Calculated properties

[RPBE//rev-vdW-DF2] CoH(PF3)4* dissociation into CoH(PF3)3* and PF3* on Co(0001) (remark: this method puts whole depositions too far uphill): ΔE_rxn (species adsorbed separately) = -1.17 eV
[RPBE//rev-vdW-DF2] reaction hfac* → CF3CCHC(CF3)O* + O* on Al/Cu-terminated θ-CuAl2(101), hfac: hexafluoroacetylacetonate (remark: not checked against measurements; the surface itself rearranges): ΔE_rxn (species adsorbed separately) = -1.53 eV
[RPBE//rev-vdW-DF2] the reaction Al(CH3CH(CH2)CH3)3F* → Al(CH3CH(CH2)CH3)3* + F* on Al/Ru-terminated RuAl(110) (remark: this method puts whole depositions too far uphill): ΔE_rxn (species adsorbed separately) = 0.01 eV
[r2SCAN+rVV10//rev-vdW-DF2] the reaction Ti(CH2)(CH3)Cp2* → Ti(CH3)Cp2* + CH2* on N/Ti-terminated TiN(100) (remark: this method puts whole depositions too far uphill): ΔE_rxn (species adsorbed separately) = 0.19 eV
[rev-vdW-DF2] adsorbed CHCHCHCHC splitting into adsorbed CHCHC and C2H2 on the C54-TiSi2(131) slab (Si/Ti-terminated, axes a < b < c) (remark: not checked against measurements): ΔE_rxn (species adsorbed separately) = -0.04 eV
[optB88-vdW//rev-vdW-DF2] CH2C(O)CHC(O)O* + O* -> CHC(O)CHC(O)O* + OH* on Rh (100) (remark: not checked against measurements): ΔE_rxn (species adsorbed separately) = 0.28 eV
[PBE0-D3(BJ) on r2SCAN+rVV10 geometries] ZrSiO4 with an amorphous structure, reaction Si-O + NH3 → Si-NH2 + H-O of one molecule with one Si-O bond, for cleavage of one 1.68 Å bond chosen for its low final-state energy, with attack on Si bound to 4 O and the leaving O bridging 1 Si and 2 Zr at 101° and 129° to the cleaved bond (remark: the same calculation in r2SCAN+rVV10 missed its lab check on reaction energies; a learned potential made the glass; other bonds change too; the search is unsure in glasses with a metal): energy change on reaction, starting from the free gas and the gas-free glass (negative when favoured) = -0.97 eV
[ωB97M-V//r2SCAN+rVV10] InF3(01-12), ligand transfer F* + Ga(CH3)3 → CH3* + GaF(CH3)2, which hands CH3 to a top In atom (originally bonded to 6 F), 1.17 nm² cell (remark: not checked against measurements): overall reaction energy, separated reactants to separated products = 0.28 eV, E(adsorbed products) − E(separated reactants) = -1.23 eV, reaction energy of the product desorption step = 1.50 eV
[r2SCAN on r2SCAN+rVV10 geometries] GeSe with an amorphous structure, reaction Ge-Ge + H2 → Ge-H + H-Ge of one molecule with one Ge-Ge bond, avg. over 3 typical bond sites (remark: the same calculation in r2SCAN+rVV10 missed its lab check on reaction energies; a learned potential made the glass; many such bonds gave no path; at some sites it includes a lasting rearrangement of the glass): energy change on reaction, starting from the free gas and the gas-free glass (negative when favoured) = 0.72 eV
[r2SCAN+rVV10] β2(2×4) GaAs (001) slab with an otherwise bare surface, reaction SH* → S* + H* (decomposition of an adsorbed fragment; the group's H moves to a surface As atom that is three or more bonds from its site, and its S atom bonds to a surface Ga atom that is two bonds from its site) at a threefold atom at the trench's edge and the dimer atom that it bears (Ga-SH and As-H), surface supercell of 2.55 nm² (remark: not checked against measurements): ΔE_rxn = 0.70 eV
[r2SCAN on r2SCAN+rVV10 geometries] HfSiO4 with an amorphous structure, reaction Si-O + CH3OH → Si-OCH3 + H-O of one molecule with one Si-O bond, one site chosen for a low-lying TS, bond length 1.62 Å, attacked Si neighbors: 4 O, leaving O neighbors: 1 Si + 2 Hf, angles to the bond: 93°, 171° (remark: the same calculation in r2SCAN+rVV10 missed its lab check on reaction energies; a learned potential made the glass; other bonds change too; the search is unsure in glasses with a metal; the attacked bond doesn't fully break): energy change on reaction, starting from the free gas and the gas-free glass (negative when favoured) = 0.31 eV
[RPBE//r2SCAN+rVV10] clean rutile SnO2(110) surface, etch step *OH + *OH → *O + H2O(g) (H2O forming from OH and a neighbouring OH; once the site has reacted with 2 HF), in-plane cell area of 1.29 nm² (remark: not checked against measurements; other bonds change too; sensitive to the slab's thickness; the initial surface may have a lower form): reaction energy (to the separated products, at the best site found) = 1.34 eV